We ran hybrid DFT (HSE06) on YGaN₂ (No. 33) and found that its net spin moment is 0.0 μB/atom. When LuP₃O₉ (No. 9) is calculated with DFT (r2SCAN) (remark: without LO-TO splitting), the highest optical phonon frequency at Γ is 1329 cm-1. We ran DFT (r2SCAN) on Ti3C2N (Immm) and found that its spin polarization of the current (negative for minority spin) is 0.00 %, its min. plasma freq. over all directions is 5.09 eV, its max. eigenvalue of the ωp tensor is 5.68 eV, its ρ0λ is 11.6 10⁻¹⁶ Ω m², its best-axis ρλ product is 10.7 10⁻¹⁶ Ω m² and its product of bulk resistivity and mean free path along the least favourable axis is 12.3 10⁻¹⁶ Ω m². We ran DFT (r2SCAN) on Sc₂CuSi₃ (No. 69) and found that its ΔHf is -0.6 eV per atom.